Calculated properties

| Crystal | System | Theory | Remark | ΔE_bulk of the parent phase relative to the m-phase (P21/c) [meV per cation] |
|---|---|---|---|---|
| substrate-free ZrO2 film with a thickness of 8 cation layers, cut parallel to the (101) plane of the polar Pca21 crystal | bare surfaces, in-plane lattice vectors optimized, as-cleaved areas, polar c-axis, faces assigned from the as-cleaved polarization | r2SCAN+rVV10 | not checked against measurements | 34.8 |
| a free-standing (101) film of 5 cation layers cut from tetragonal (P42/nmc) HfO2 | indexed on a 3.6 × 3.6 × 5.2 Å cell, with 3 NH3 taken up on each face per 45 Å² cell | r2SCAN+rVV10 | not checked against measurements | 127.8 |
| substrate-free Hf0.5Zr0.5O2 film with a thickness of 3 cation layers, cut parallel to the (101) plane of the polar Pca21 crystal | bulk P ∥ c, alternating Hf/Zr planes, unpassivated, faces labeled by P as cut | LDA on r2SCAN+rVV10 geometries | not checked against measurements | 43.3 |